Ba2Gd5Sb3Te4 (I4/mmm) by r2SCAN meta-GGA → bulk modulus 48 GPa